{"formula": "trigonal RuIr3Ni2Si3", "sg": "P3m1", "case": "Ag_Ir (next to 3 Ni, 1 Ru and 6 Si), 1 in 12", "xc": "PET-OMAD-S (machine-learned potential)", "substitutional energy [eV]": 1.6}
{"formula": "trigonal In2PSb(11-20) slab", "sg": "P3m1", "case": "4.4 Å film", "xc": "revPBE+D3(BJ)", "computed band gap [eV]": 1.7}